Computed values

NbGa₃(001)/Bi₂Ti₄O₁₁(100) interface
functional: r2SCAN+rVV10
shortest interatomic distance across the interface: 2.18 angstrom
interface dipole: 0.541 eV

TiIr₃(110)/ZrSe₃(001) interface
functional: r2SCAN+rVV10
shortest interatomic distance across the interface: 2.46 angstrom
interface dipole: 0.0127 eV

WB(112)/Cu₂ZnGeTe₄(001) interface
functional: r2SCAN+rVV10
shortest interatomic distance across the interface: 2.06 angstrom
interface dipole: -0.328 eV

TiAl₃(112)/trigonal GeO₂(101̄0) interface
functional: r2SCAN+rVV10
shortest interatomic distance across the interface: 1.84 angstrom

P-3m1 Ta2C(0001) on P42/nmc HfO2(101)
functional: r2SCAN+rVV10
shortest interatomic distance across the interface: 2.20 angstrom
interface dipole: 0.968 eV

Ag(100)/tetragonal PbTiO₃(100) interface
functional: r2SCAN+rVV10
shortest interatomic distance across the interface: 2.42 angstrom
interface dipole: 0.638 eV

Pm-3n Nb3Au(111) on Pmn21 AgCu2PS4(010)
functional: r2SCAN+rVV10
shortest interatomic distance across the interface: 2.39 angstrom
interface dipole: -1.25 eV

Cu(100)/PtS₂(0001) interface
functional: r2SCAN+rVV10
shortest interatomic distance across the interface: 2.22 angstrom
interface dipole: -0.687 eV